Simulation summary

## reaction AlH(Cp)* → AlH* + (Cp)* on Al/Ir-terminated IrAl(110)
rev-vdW-DF2 results
remark: this method missed its lab check; only an estimate, as no saddle converged
forward activation barrier from the adsorbed reactant: 0.76 eV

## methylated amorphous SiO2 (a model of SiOCH), with 2.8 Si-CH3 and 1.4 OH per nm², bis(2,4-dimethylpentadienyl)ruthenium adsorbed, 1.45 nm² cell
transition-state theory on rev-vdW-DF2//r2SCAN+rVV10 results
remark: not checked against measurements; one patch of a glass that a learned potential made; the slab may have a lower form
Arrhenius activation energy of molecular desorption at 250 °C: 0.65 eV
common logarithm of k_des in s⁻¹ for the molecularly adsorbed species leaving intact at 150 °C: 10.3
common logarithm of k_des in s⁻¹ for the molecularly adsorbed species leaving intact at 250 °C: 11.8
common logarithm of k_des in s⁻¹ for the molecularly adsorbed species leaving intact at 350 °C: 12.8

## vanadium on W's site in free-standing monolayer WSe2 (2H) under 4% biaxial tension
rev-vdW-DF2 results
remark: not checked against measurements
neutral-defect formation energy versus bcc V and bcc W: -0.31 eV

## C-type yttrium oxide, vacant O site, charge +1, spin 1/2, about C1 symmetry, nucleus: Y with 5 O at 2.18 to 2.30 Å, 4.25 Å from the atom with the most spin
DD-PBE0 on HSE06 geometries results
atomic spin population (Voronoi partitioning): 0.201 electrons

## Cu/Cu(111), single adatom at an A-type step with alternating Cu and Bi edge atoms
RPBE results
remark: the adatom is metastable, as it's lower once it enters or rearranges the surface; the added element's arrangement is assumed
E_step − E_terrace (adatom at the lower step edge): -0.361 eV

## antipolar orthorhombic (Pbca) ZrO2 with Y on 6.25% of the cation sites and compensating vacancies on 1.56% of the O sites, clamped to the polar phase's (111) plane at +2% biaxial strain, in its own lowest orientation, one quasi-random Zr30Y2O63 cell
r2SCAN+rVV10 results
remark: not checked against measurements
energy relative to the polar orthorhombic Pca2_1 film: -3.4 meV per formula unit

## tetragonal (P42/nmc) ZrO2 with Ge on 25% of the cation sites, stress-free, one quasi-random Zr24Ge8O64 cell
GGA-PBEsol results
remark: the same calculation in r2SCAN+rVV10 missed its lab check; the tetragonal cell is distorted, and is tetragonal only on average
ε_r^S (static, mean): 32.9
smallest principal component of the clamped static dielectric tensor: 19.2
intermediate principal static κ at fixed strain: 38.6
largest principal static ε_r at constant strain: 41.0

## surface reaction CHC(C)O(ads) + O(ads) → CC(C)O(ads) + OH(ads) on Ru(101̄5)
r2SCAN+rVV10//rev-vdW-DF2 results
remark: the same calculation in rev-vdW-DF2 missed its lab check
barrier height from the separately adsorbed reactants: 1.77 eV